GLLB-SC run on Ge2SeTe [Pmn21], (010) biaxial strain, ε = +1.2% finished: theoretical energy band gap = 1.07 eV
DFT-PBEsol run on Si4CSn3 [R3m] finished: theoretical energy band gap = 0.00 eV
HSE06+D3 run on arsenic trisulfide [P-1] finished: theoretical energy band gap = 2.79 eV [experiment: As2S3 (amorphous): optical gap = 2.4 eV (Tauc gap, bulk glass, approximate)]
hybrid DFT (HSE06) run on Cd3Ag4MgCa2 [P-4m2] finished: theoretical energy band gap = 0.00 eV
AM05 run on IrPt5 [C2/m], at 16 GPa finished: theoretical energy band gap = 0.00 eV
DFT (r2SCAN) run on SnBa4Ge3O12 [P1], (001) biaxial strain, ε = +2% finished: theoretical energy band gap = 3.46 eV
r²SCAN+D3(BJ)-ATM run on C5H4Br2OS2 [C2/c] finished: theoretical energy band gap = 2.75 eV
hybrid DFT (HSE06) run on Ag2Au5Mn [I4/mmm] finished: theoretical energy band gap = 0.00 eV
GW (G0W0 from HSE06) run on MnSrSeO6 [P312] finished: theoretical energy band gap = 3.95 eV
PBEsol+SOC run on CdV2O6 [Amm2], on the lattice of ZnV2O6 finished: theoretical energy band gap = 1.65 eV
evGW0@r²SCAN run on ZnBe2Se2Te [I-4m2] finished: theoretical energy band gap = 3.32 eV
hybrid DFT (HSE06) run on MoV3Nb2 [R-3m], (0001) biaxial strain, ε = -1% finished: theoretical energy band gap = 0.00 eV
hybrid DFT (HSE06) run on Na3CrH6 [C2/m], -1.5% biaxial strain in the (001) plane, other dimensions held finished: theoretical energy band gap = 4.46 eV
DFT-PBEsol run on tin ditelluride [Fd-3m] finished: theoretical energy band gap = 0.00 eV
SCAN run on AgCaTeF [P4/nmm], +1% axial strain in the [001] direction finished: theoretical energy band gap = 1.65 eV
DFT-PBEsol run on Ga2CaSe2Te2 [Cccm], (001) biaxial strain, ε = +1.2% finished: theoretical energy band gap = 0.87 eV
DFT-PBEsol run on CuTa4 [I4/m] finished: theoretical energy band gap = 0.00 eV
hybrid DFT (HSE06) run on PdCoY2C [P4/mmm], +2% biaxial strain in (001), no Poisson relaxation finished: theoretical energy band gap = 0.00 eV
hybrid DFT (HSE06) run on Mo2Y2O7 pyrochlore, P = 5 GPa finished: theoretical energy band gap = 0.00 eV
GW (G0W0 from r²SCAN) run on Mn3WO6 [R-3], -1% uniaxial strain along [11-20] (remark: not the ground state) finished: theoretical energy band gap = 2.09 eV
DFT (LDA) run on CuGe2As3 [Imm2] finished: theoretical energy band gap = 0.00 eV
hybrid DFT (HSE06) run on PbCaBa [Pnma], P = 4 GPa finished: theoretical energy band gap = 0.53 eV
DFT (r2SCAN) run on Hf2CrSi2 [C2/m] finished: theoretical energy band gap = 0.00 eV
hybrid DFT (HSE06) run on PbSr5S6 [P-31m] finished: theoretical energy band gap = 3.24 eV
DFT-PBEsol run on Pb3Cd3LaCe [P-4m2], (100) biaxial strain, ε = +1.2% finished: theoretical energy band gap = 0.00 eV
DFT-PBEsol run on PbZrSr2O6 [Pmma] finished: theoretical energy band gap = 1.93 eV
hybrid DFT (HSE06) run on Au2C2N2SeS [Pm] finished: theoretical energy band gap = 2.84 eV
DFT-PBEsol run on Cr5NiTe8 [P2/m], -1.5% biaxial strain in the (001) plane finished: theoretical energy band gap = 0.00 eV
WC run on C15 Mo2Zr finished: theoretical energy band gap = 0.00 eV [experiment: band gap = 0 eV (Laves, a metal, no gap)]
HSE12s run on ZrVCu2Ga4 [P4mm], +3% uniaxial strain along [100], other dimensions held finished: theoretical energy band gap = 0.00 eV
hybrid DFT (HSE06) run on Mn5SeTe4 [I-4m2], on the lattice of Cd5SeTe4 finished: theoretical energy band gap = 1.52 eV
hybrid DFT (HSE06) run on Ga2SbBi [P-4m2] finished: theoretical energy band gap = 0.00 eV